Within PBEsol, TaNbRu4Ir2 in I4/mmm (on the lattice of TaNbRu4Ni2) (remark: without LO-TO splitting) is found to have a highest zone-center phonon frequency of 283 cm⁻¹. Within N12, CuHg2GaTe3S in Cm (remark: without LO-TO splitting) is found to have a highest zone-center phonon frequency of 290 cm⁻¹. Within HSE06+D3, InSiTe3 in P-31m (under uniaxial strain of -0.8% in the [1-100] direction) (remark: without LO-TO splitting) is found to have a highest zone-center phonon frequency of 500 cm⁻¹. Within PBEsol, Au2InAlS2Se2 in C2 (-2% (010) biaxial strain) (remark: without LO-TO splitting) is found to have a highest zone-center phonon frequency of 455 cm⁻¹. Within PET-OMAD-S (machine-learned potential), BaPdGeSi2 in I4mm (remark: without LO-TO splitting) is found to have a highest zone-center phonon frequency of 295 cm⁻¹. Na2HgSiS4 in I-42m was studied in AM05 (remark: without LO-TO splitting), where its highest zone-center phonon frequency equals 531 cm⁻¹. Within r²SCAN, LaTeF in P63/mmc (remark: without LO-TO splitting) is found to have a highest zone-center phonon frequency of 256 cm⁻¹. Within LDA, Na2SnZrTe4 in P2/m (remark: without LO-TO splitting) is found to have a highest zone-center phonon frequency of 195 cm⁻¹. Within HSE06, Ag3NbS2Te2 in C2 (remark: without LO-TO splitting) is found to have a highest zone-center phonon frequency of 402 cm⁻¹. Within PET-MAD-S 1.6 (machine-learned potential), Ga2At3 in I41/amd (-0.75% (110) biaxial strain) (remark: without LO-TO splitting) is found to have a highest zone-center phonon frequency of 124 cm⁻¹. Cd4HgSe5 in R3m (at 4 GPa) was studied in HSE06 (remark: without LO-TO splitting), where its highest zone-center phonon frequency equals 215 cm⁻¹. Within r²SCAN, KAlS2 in I-4m2 (remark: without LO-TO splitting) is found to have a highest zone-center phonon frequency of 498 cm⁻¹.